Simulation summary

crystal & system & functional & remark & result \\
\hline
hcp Ru(10-10) with one surface Ru vacancy per cell & as-cut d$_{12}$ = 0.78 Å, 92 Å² surface cell & r2SCAN & not checked against measurements & fraction of reflected electrons that keep their in-plane wavevector 0.61; fraction of electrons reflected into another band 0.49 \\
C_O substitution in the TaN(001)/amorphous Al$_2$O$_3$/TaN(001) sandwich containing 4.8 extra O per nm² & 2.1 Å from the outermost electrode layer at interface 1, site with 2 Al + 1 Ta nearest neighbours, areal density 8.0×10¹³ cm⁻² & LAK & one site in one model & number of Bader electrons that the electrode gains from the defect -0.30; Bader charge of the C atom -1.89 e \\